Simulation summary

InSc₆Mg (space group No. 123), tantalum incorporated on the scandium sublattice (Ta(Sc)) (next to 2 In, 2 Mg and 8 Sc), 1 in 24 | mBEEF | density of states within about 0.4 eV of the Fermi level: 1.304 states/eV per atom
VTaSi(100) (space group No. 129), 8.8 Å film | r²SCAN | calculated band gap: 0.00 eV
Cu₃Au₁₃ (space group No. 38) | r2SCAN+SOC (remark: doubtful) | density of states within about 0.4 eV of the Fermi level: 0.270 states/eV per atom
Zr3S2Se4 (space group P3m1), P substituting for S (site 2 of 2), 25% P | HSE06+D3(BJ) | calculated gap between filled and empty levels: 0.000 eV
Fr2NiCl6 (space group Fm-3m), (110) surface, 3.6 Å film | GGA-PBEsol | electron affinity: 5.41 eV
PtRbCsC₂(11-20) (space group No. 156), 5.5 Å film | HSE12 | ionization energy: 1.65 eV
CdIr₇ (space group No. 71) | r²SCAN | volume: 14.7 Å³ per atom
Pt₃NiTa₈ (space group No. 89) | r²SCAN | volume: 17.1 Å³ per atom